DFT results

a-SiO₂ with OH coverage of 4.1 nm⁻², C atom (in a molecule with no bond to the surface; bonded to 2 H and 2 C) of intact adsorbed EtCOOH, areal coverage of 0.69 per square nanometer / r2SCAN ΔSCF on r2SCAN+rVV10 geometries (remark: its lab check passed, but had no case like this; one small patch, and a learned potential made the glass; the surface is metastable, as it has a lower form) / C 1s binding energy (referenced to the vacuum level of the adsorbate-free surface, calibrated to one measured line) 290.57 eV